First-principles data

When interstitial B at the Σ7 (321)[-111] symmetric tilt grain boundary in CsCl-type RuAl (one solute atom per 1.00 nm²) is calculated with RPBE (remark: not checked against measurements), the E_seg at the most stable site, relative to a bulk RuAl interstitial site (negative = bound) is -1.31 eV.